crystal	space group	functional	result
orthorhombic Rb2CrO4	Pnma, no. 62	DFT (r2SCAN)	elastic constant (C11) 54.5 GPa; elastic constant (C12) 19.0 GPa; elastic constant (C13) 18.5 GPa; elastic constant (C22) 44.8 GPa; elastic constant (C23) 16.4 GPa; elastic constant (C33) 46.8 GPa
hexagonal LaPdPtGa	P-6m2, no. 187	DFT (r2SCAN)	width of hyperbolic range 0.00 eV; mean interband ε2 from 800 to 2500 nm 36